1. monoclinic zinc metasilicate (ZnSiO3) (space group C2/m, No. 12): DFT (PBEsol) (remark: without LO-TO splitting) top optical phonon 903 cm⁻¹
2. tetragonal TiRh2Al3 (space group P4/mmm, No. 123), -0.75% biaxial strain in the (001) plane: DFT (PBEsol) (remark: without LO-TO splitting) top optical phonon 391 cm⁻¹
3. Ga7P3N2Sb2 (space group R3m): DFT (PBEsol) (remark: without LO-TO splitting) top optical phonon 591 cm⁻¹
4. hexagonal YNi3Zn2 (space group P6/mmm, No. 191): DFT (PBEsol) (remark: without LO-TO splitting) top optical phonon 312 cm⁻¹
5. monoclinic Mg3VO4 (space group P2/c, No. 13), -2.4% biaxial strain in the (100) plane: PET-OMat-S (machine-learned potential) (remark: without LO-TO splitting) top optical phonon 583 cm⁻¹
6. monoclinic W2TiC2Si (space group Cm, No. 8): SevenNet-l3i5 (machine-learned potential) (remark: doubtful: it relaxed to a cell whose proportions differ from the given one's by over 8%; without LO-TO splitting) top optical phonon 680 cm⁻¹
7. tetragonal GaAl4N5 (space group I-4, No. 82): DFT (PBEsol) (remark: without LO-TO splitting) top optical phonon 721 cm⁻¹
8. Pt3Si2 (space group P-3m1): PET-OMAD-S (machine-learned potential) (remark: without LO-TO splitting) top optical phonon 339 cm⁻¹
9. monoclinic BeIn2SnAs2P2 (space group C2, No. 5), at 3 GPa: PET-OMat-S (machine-learned potential) (remark: without LO-TO splitting) top optical phonon 565 cm⁻¹
10. trigonal Ba3Au2Cd2As4 (space group P-3m1, No. 164): MACE-MPA-0 (machine-learned potential) (remark: without LO-TO splitting) top optical phonon 149 cm⁻¹
11. monoclinic Ga4Al4P3As5 (space group Cm, No. 8), on the lattice of In4Al4P3As5: MACE-MPA-0 (machine-learned potential) (remark: without LO-TO splitting) top optical phonon 354 cm⁻¹
12. tetragonal Ti3ReCo2 (space group P4/mmm, No. 123): PET-OMat-S (machine-learned potential) (remark: without LO-TO splitting) top optical phonon 310 cm⁻¹
13. rhombohedral In3GaS3Se3 (space group R3, No. 146): DFT (LDA) (remark: without LO-TO splitting) top optical phonon 292 cm⁻¹
14. CuInNO (space group Pmc21): MACE-MPA-0 (machine-learned potential) (remark: without LO-TO splitting) top optical phonon 467 cm⁻¹
15. ScO2 (space group C2/m): PET-OMat-S+D3(BJ) (machine-learned potential) (remark: without LO-TO splitting) top optical phonon 925 cm⁻¹
16. Ti2Nb2SeS (space group Imma), +2.25% shear strain between [010] and [001]: rVV10 (remark: without LO-TO splitting) top optical phonon 312 cm⁻¹
17. tetragonal Cd4SSe2Te (space group P-4m2, No. 115): DFT (PBEsol) (remark: without LO-TO splitting) top optical phonon 250 cm⁻¹
18. trigonal HfTi2SiC4 (space group P3m1, No. 156), +1.6% biaxial strain in the (0001) plane: DFT (r2SCAN) (remark: without LO-TO splitting) top optical phonon 819 cm⁻¹
19. trigonal InPCl6 (space group P312, No. 149): PET-MAD-S 1.6+D3(BJ) (machine-learned potential) (remark: without LO-TO splitting) top optical phonon 342 cm⁻¹
20. rhombohedral perovskite lanthanum aluminate, -1% uniaxial strain along [11-20]: DFT (PBEsol) (remark: without LO-TO splitting) top optical phonon 759 cm⁻¹
21. VRuO4 (space group Cmmm): hybrid DFT (HSE06) (remark: doubtful: the cells may be in different spin or electronic states, so their differences needn't come from the stated change; without LO-TO splitting) top optical phonon 739 cm⁻¹
22. monoclinic W2SeS2Te (space group Cm, No. 8), -1% uniaxial strain along [001]: rVV10 (remark: without LO-TO splitting) top optical phonon 393 cm⁻¹
23. SrHe2TiF6 (space group Fm-3m): SevenNet-l3i5 (machine-learned potential) (remark: without LO-TO splitting) top optical phonon 596 cm⁻¹
24. monoclinic PtNiO4 (space group C2/m, No. 12): r2SCAN+D3(BJ) (remark: without LO-TO splitting) top optical phonon 629 cm⁻¹
25. rhombohedral CdHfN2 (space group R-3m, No. 166), +0.8% biaxial strain in the (0001) plane: DFT (r2SCAN) (remark: without LO-TO splitting) top optical phonon 605 cm⁻¹
26. MAX-phase Hf2AlC, on the lattice of Hf2GaC: DFT (PBEsol) (remark: without LO-TO splitting) top optical phonon 617 cm⁻¹
27. orthorhombic Ti2Zn2Sn (space group Cmmm, No. 65): PET-OMat-S (machine-learned potential) (remark: without LO-TO splitting) top optical phonon 267 cm⁻¹
28. hexagonal LaPtSn (space group P-6m2, No. 187): PET-MAD-S 1.6 (machine-learned potential) (remark: without LO-TO splitting) top optical phonon 176 cm⁻¹
29. Ga2Al2NSb3 (space group Cm): PET-OMat-S (machine-learned potential) (remark: without LO-TO splitting) top optical phonon 497 cm⁻¹
30. Sc3Pt2Al (space group Immm): MACE-MPA-0 (machine-learned potential) (remark: without LO-TO splitting) top optical phonon 342 cm⁻¹
31. orthorhombic TaSbV2O10 (space group Amm2, No. 38): PET-OMat-S (machine-learned potential) (remark: without LO-TO splitting) top optical phonon 966 cm⁻¹
32. trigonal Pb2SnSSe2 (space group P-3m1, No. 164): BEEF-vdW (remark: without LO-TO splitting) top optical phonon 193 cm⁻¹